Calculated properties

DD-PBE0 on HSE06 geometries run on diamond cubic Si (space group Fd-3m), interstitial Mn, charge +1, spin 2, about C3v symmetry, nucleus: Si with 4 Si at 2.34 to 2.35 Å, 4.81 Å from the atom with the most spin, mean of 3 alike (remark: the isotropic part lacks core polarization) finished: ²⁹Si Fermi contact term = -3.48 MHz, silicon-29 dipolar hyperfine coupling constant (A∥ − A_iso)/2 = -0.83 MHz